First-principles data

Compound; Space group; System; Theory; Result
AlN; P6_3mc; wurtzite phase, tensile loading in the [2-1-10] direction under 4 GPa constant confining pressure, remaining stresses relaxed, stress and strain measured from the hydrostatically compressed state; GGA-PBEsol; "true stress at 14.2% elongation 29.0 GPa; true stress at 15% elongation 28.6 GPa"
Ge; Fd-3m; periodically ordered alloy containing 1 Si_Ge per 2 Ge lattice sites, neutral GeSi supercell, space group F-43m, uniaxial tension along [111], all other stress components relaxed; r2SCAN meta-GGA; "true stress at 1% elongation 1.72 GPa; true stress at 2.5% elongation 4.25 GPa; true stress at 5% elongation 8.16 GPa; true stress at 7.5% elongation 11.5 GPa; true stress at 10% elongation 14.2 GPa; true stress at 12.5% elongation 16.3 GPa"